Calculated properties

The (10-10) surface of CaPd4Ga2Al (space group R-3m) (6.2 Å film) was studied in r2SCAN, where its average nearest-neighbor distance ⟨dNN⟩ equals 2.544 Å, its slab thickness between the outermost nuclei equals 6.134 Å and its shortest interatomic contact equals 2.383 Å.
Within r2SCAN, a (101) slab of Ca₄SnP (space group P4/mmm, #123) (4.1 Å thick) is found to have an average nearest-neighbor distance ⟨dNN⟩ of 3.044 Å, a slab thickness between the outermost nuclei of 2.212 Å and a shortest interatomic contact of 2.978 Å.
Within r2SCAN, a (100) slab of PdAu₄Ag₃ (space group I4/mmm, #139) (8.1 Å thick) is found to have an average nearest-neighbor distance ⟨dNN⟩ of 2.837 Å, a slab thickness between the outermost nuclei of 6.274 Å and a shortest interatomic contact of 2.805 Å.
Within r2SCAN, a (100) slab of Si₇C (space group I4̄2m, #121) (12.9 Å thick) is found to have an average nearest-neighbor distance ⟨dNN⟩ of 2.104 Å, a slab thickness between the outermost nuclei of 11.28 Å and a shortest interatomic contact of 1.931 Å.
The (10-10) surface of MgAu2Ga (space group P63/mmc) (11.4 Å film) was studied in r2SCAN, where its average nearest-neighbor distance ⟨dNN⟩ equals 2.639 Å, its slab thickness between the outermost nuclei equals 9.872 Å and its shortest interatomic contact equals 2.542 Å.
A (100) slab of ZrCoGe (space group P4/nmm, #129) (5.7 Å thick) was studied in r2SCAN, where its average nearest-neighbor distance ⟨dNN⟩ equals 2.428 Å, its slab thickness between the outermost nuclei equals 4.137 Å and its shortest interatomic contact equals 2.332 Å.
Within HSE06, a (001) slab of ordered CaSe₀.₈Te₀.₂ (space group I4/m, #87) (9.0 Å thick) is found to have an average nearest-neighbor distance ⟨dNN⟩ of 2.944 Å, a slab thickness between the outermost nuclei of 6.528 Å and a shortest interatomic contact of 2.903 Å.
A (010) slab of Zr₂Ti₃RuN₆ (space group C2/m, #12) (4.6 Å thick) was studied in r2SCAN, where its average nearest-neighbor distance ⟨dNN⟩ equals 2.098 Å, its slab thickness between the outermost nuclei equals 2.994 Å and its shortest interatomic contact equals 2.021 Å.
A (112̄0) slab of ScMoO₂ (space group R3̄m, #166) (6.0 Å thick) was studied in r2SCAN, where its average nearest-neighbor distance ⟨dNN⟩ equals 2.022 Å, its slab thickness between the outermost nuclei equals 4.577 Å and its shortest interatomic contact equals 1.957 Å.
Within HSE06, a (001) slab of magnesium orthosilicate (space group Fddd, #70) (10.8 Å thick) is found to have an average nearest-neighbor distance ⟨dNN⟩ of 1.735 Å, a slab thickness between the outermost nuclei of 9.577 Å and a shortest interatomic contact of 1.623 Å.
A (110) slab of Ti₄Co₅Ag (space group P4/mmm, #123) (8.4 Å thick) was studied in r2SCAN, where its average nearest-neighbor distance ⟨dNN⟩ equals 2.394 Å, its slab thickness between the outermost nuclei equals 6.453 Å and its shortest interatomic contact equals 2.226 Å.
A (10-10) film of HfNbCSn (about 8 Å thick, with Al for the outermost Sn) was studied in PBEsol, where its average nearest-neighbor distance ⟨dNN⟩ equals 2.344 Å, its vertical distance between the top and bottom atoms equals 7.165 Å and its nearest-neighbour distance from a substitution site to the rest of the slab equals 2.843 Å.
A (110) slab of Ra₂YMoO₆ (space group Fm3̄m, #225) (11.9 Å thick) was studied in r2SCAN, where its average nearest-neighbor distance ⟨dNN⟩ equals 2.162 Å, its slab thickness between the outermost nuclei equals 11.38 Å and its shortest interatomic contact equals 1.780 Å.
A (001) slab of Cu₂ZrSSeTe (space group C2/m, #12) (7.0 Å thick) was studied in HSE06, where its average nearest-neighbor distance ⟨dNN⟩ equals 2.429 Å, its slab thickness between the outermost nuclei equals 5.663 Å and its shortest interatomic contact equals 2.359 Å.
The (100) surface of Hg3Zn2Te5 (space group I-4m2) (8.9 Å film) was studied in HSE06, where its average nearest-neighbor distance ⟨dNN⟩ equals 2.689 Å, its slab thickness between the outermost nuclei equals 7.337 Å and its shortest interatomic contact equals 2.607 Å.
A (110) slab of Pb₄GeSe₅ (space group I4, #79) (13.4 Å thick) was studied in r2SCAN, where its average nearest-neighbor distance ⟨dNN⟩ equals 2.762 Å, its slab thickness between the outermost nuclei equals 11.96 Å and its shortest interatomic contact equals 2.527 Å.